Simulation summary

According to r2SCAN on HSE06 geometries, Fe on Si's site in alpha-quartz SiO2 in P3221 (charge 0, spin 2, about C2 symmetry, nucleus: O with 2 Si at 1.61 Å, 3.97 Å from the atom with the most spin, mean of 2 alike) (remark: in a test radical the isotropic part was over 25% off the all-electron value) has an isotropic ¹⁷O hyperfine constant A_iso of -0.62 MHz and a ¹⁷O anisotropic HFCC A_aniso (A∥ = A_iso + 2A_aniso) of -0.27 MHz.